Computed values

Sc2Pd [Fd-3m]
functional: DFT-r2SCAN
nearest neighbours (Sc–Pd): 2.74 Å

ScMn2Ga5 [I4/mmm]
functional: DFT-r2SCAN
elastic constant (C11): 172 GPa
elastic constant (C12): 39.1 GPa
elastic constant (C13): 49.4 GPa
elastic constant (C33): 171 GPa
elastic constant (C44): 63.1 GPa
elastic constant (C66): 68.8 GPa

VMo15 [Cmmm]
functional: DFT-r2SCAN
plasma frequency: 7.85 eV
rms Fermi velocity: 8.41 ×10⁵ m/s
resistivity times mean free path: 7.12 ×10⁻¹⁶ Ω m²
lowest plasma frequency: 7.63 eV
highest plasma frequency: 8.01 eV
resistivity times mean free path along best axis: 6.87 ×10⁻¹⁶ Ω m²

monoclinic NiSiAsP₂ [Cm]
functional: DFT-r2SCAN
field gradient Vzz (Ni): 2.71 ×10²¹ V/m²
field gradient's asymmetry (Ni): 0.55
quadrupole coupling size (Ni): 10.6 MHz
highest NQR line (Ni): 5.58 MHz
field gradient Vzz (Si): -3.65 ×10²¹ V/m²
field gradient's asymmetry (Si): 0.07

KNaAgSb [P21/m]
functional: r²SCAN+rVV10 shifted to the HSE06 gap
calculated onset above band gap: 0.31 eV
onset of direct absorption at 10 per μm: 1.87 eV
direct absorption at 589 nm: 14 per μm
efficiency of an ideal solar cell 0.5 μm thick by direct absorption: 22.4 %

orthorhombic Mg₂CoB₆ [Pbam]
functional: DFT-r2SCAN
interband ε2 (3 eV): 13
interband ε2 (5 eV): 6.4

monoclinic Ga₂Se₂S [Cc]
functional: DFT-r2SCAN
volume: 24.4 Å³ per atom

KNb4O5F [P4/mmm]
functional: DFT-r2SCAN
field gradient Vzz (K): -1.07 ×10²¹ V/m²
field gradient's asymmetry (K): 0.00
quadrupole coupling size (K): 1.56 MHz
highest NQR line (K): 0.779 MHz
field gradient Vzz (F): 8.48 ×10²¹ V/m²
field gradient's asymmetry (F): 0.00

monoclinic Ag₂S₂O₇ [C2/m]
functional: DFT-r2SCAN
electron density of states mass: 0.47 m_e
effective density of conduction states at 300 K: 8e+18 per cm³
distance to the next conduction band: 2.43 eV
hole mass: 1.8 m_e
hole density of states mass: 4.4 m_e
effective density of valence states at 300 K: 2.3e+20 per cm³

CrB-type YGe
functional: DFT-r2SCAN
colour CIELAB (L*): 70
colour CIELAB (a*): -2
colour CIELAB (b*): -4
colour CIELAB (C*): 5

cubic K₃ReH₆ [Fm3̄m]
functional: DFT-r2SCAN
mean Bader basin volume (K): 21.6 Å³
mean Bader basin volume (Re): 20.4 Å³
mean Bader basin volume (H): 11.8 Å³

triclinic ZnInF₅·7H₂O [P1̄]
functional: r²SCAN+rVV10
formation energy: -1.50 eV per atom